formula, case, functional, remark, "per-molecule reaction energy ΔEr (from the uncoated surface and gaseous reactant, ΔEr < 0 favorable) [eV]"
uncoated GaN(10-10) substrate, "ordered monolayer of the alcohol C10H5F17O (R-OH → RO* + H*, R = 1H,1H,2H,2H-perfluorodecyl, H* on a surface anion), 3.04 molecules per nm², 1 per cell", r2SCAN+rVV10 on rev-vdW-DF2 geometries, not checked against measurements, -3.46
(111) face of bare iridium, "ordered monolayer of the alkyne C8H6 (R-C≡CH → RCC* + ½ H2, R = phenyl), 4.49 molecules per nm², 2 per cell", BEEF-vdW on rev-vdW-DF2 geometries, not checked against measurements; a thicker slab probably binds a little more strongly, -1.37
pristine Ta-terminated θ-TaN (0001) surface, "ordered monolayer of the phosphonic acid C6H7O3P (R-PO(OH)2 → RPO3H* + ½ H2, R = phenyl), 3.36 molecules per nm², 1 per cell", BEEF-vdW on rev-vdW-DF2 geometries, "not checked against measurements; the uncoated surface has a lower, rebuilt form; a packing that reacted further is lower, so the layer may not last", -2.78
"hydroxylated wurtzite ZnO(0001), with 5.6 bridging OH per nm²", "ordered monolayer of the aminosilane C16H37NSi (O-H* + R-SiMe2(NMe2) → O-SiMe2R* + HNMe2, R = dodecyl), 2.77 molecules per nm², 1 per cell", optB88-vdW on rev-vdW-DF2 geometries, not checked against measurements; the polar slab has an unscreened field, -2.17